a dielectric-dependent hybrid+SOC gives CaZr0.75Ti0.25O3/YScO3 on SrTiO3(001) (remark: this method failed a lab check: barrier for electrons) a CBO (YScO₃ relative to CaZr₀.₇₅Ti₀.₂₅O₃) of 2.070 eV.
r2SCAN with HSE06 band edges gives CaTi deposited on HfO₂ (remark: a learned potential made the glass; doubtful) a barrier height Φ_Bp of 4.592 eV.
HSE06 with r2SCAN's spin-orbit shift predicts that the 2D heterostructure BiOBr/In2Se3-oct has a theoretical bandgap of In₂Se₃-oct of 1.504 eV and a theoretical bandgap of BiOBr of 3.083 eV.
HSE06+SOC gives Hg0.125Zn0.875Se/MgS0.8125Se0.1875 on MgS(001) a CBO (MgS₀.₈₁₂₅Se₀.₁₈₇₅ relative to Hg₀.₁₂₅Zn₀.₈₇₅Se) of 0.829 eV, a VBO (Hg₀.₁₂₅Zn₀.₈₇₅Se relative to MgS₀.₈₁₂₅Se₀.₁₈₇₅) of 1.427 eV, a theoretical bandgap of Hg₀.₁₂₅Zn₀.₈₇₅Se of 1.847 eV and a theoretical bandgap of MgS₀.₈₁₂₅Se₀.₁₈₇₅ of 4.103 eV.
r2SCAN+rVV10 gives a film of orthorhombic YCuS₂(001) on trigonal Te(101̄0) a work of separation per unit area of 0.27 J m-2, a shortest interatomic distance across the interface of 2.57 angstrom and an interfacial dipole energy of 0.38 eV.
DFT-r2SCAN predicts that Ag₃Mg deposited on ZrO₂ (remark: a learned potential made the glass) has a vacuum work function of the separated metal slab of 3.548 eV and an unrelaxed work of separation of 1.422 J m-2.
DFT-HSE06 predicts that substitutional Te on the As site at the Ag(110)/GaAs(110) interface (2.2·10¹⁴ at./cm²) (remark: a lone dopant may differ; an idealized interface; the same calculation in r2SCAN failed its lab check on Si and Ge) has a dopant energy on the As sublattice deep inside GaAs, relative to the primary interface site of 1.43 eV, a relative energy (As site in the 2nd atomic layer of GaAs vs. main interface site) of 0.18 eV and an E(As site, 1st atomic layer of GaAs) − E(main interface site) of 0.00 eV.
DFT-r2SCAN predicts that crystalline ZrN deposited on ZrO₂, interfacial oxygen 7 nm⁻² (remark: a learned potential made the glass; this method failed its lab check) has an effective work function of 4.247 eV.
r2SCAN+rVV10 gives a film of TiSi₂(010) (Fddd) on tetragonal PbClF(001) a shortest interatomic distance across the interface of 2.58 angstrom and an interfacial dipole energy of 0.17 eV.
r2SCAN+rVV10 with HSE06 band edges gives the orthorhombic Cu₂CdGeS₄(010)/rhombohedral Bi₂Te₂Se(0001) heterojunction a VBO (Cu₂CdGeS₄ relative to Bi₂Te₂Se) of -0.40 eV.
r2SCAN+rVV10 gives a film of cubic Laves phase HfMo₂(100) on cubic LaPb₃(100) a work of separation per unit area of 2.79 J m-2, a shortest interatomic distance across the interface of 2.84 angstrom and a ΔΦ (HfMo₂ relative to LaPb₃) of -0.49 eV.
r2SCAN with HSE06 band edges gives NbIr in contact with Si(001) (remark: this method failed its lab check) a barrier height Φ_Bn of 0.49 eV and a barrier height Φ_Bp of 0.62 eV.
r2SCAN+rVV10 with dielectric-dependent hybrid r2SCAN band edges predicts that the cubic ZnTe(110)/cubic InP(110) heterojunction has a VBO (ZnTe relative to InP) of 0.21 eV.
r2SCAN+rVV10 predicts that a film of tetragonal Ni₃P(100) on monoclinic Li₃TaO₄(001) (remark: this method failed a lab check: work of separation) has a work of separation per unit area of 1.30 J m-2.
a dielectric-dependent hybrid+SOC gives K0.5Na0.5NbO3/CaZrO3 on KTa0.25Nb0.75O3(001) a VBO (K₀.₅Na₀.₅NbO₃ relative to CaZrO₃) of 0.494 eV, a theoretical bandgap of K₀.₅Na₀.₅NbO₃ of 2.956 eV and a theoretical bandgap of CaZrO₃ of 6.174 eV.
DFT-r2SCAN gives crystalline IrRu deposited on ZrO₂, interfacial oxygen 2 nm⁻² (remark: a learned potential made the glass; this method failed its lab check) an effective work function of 5.064 eV.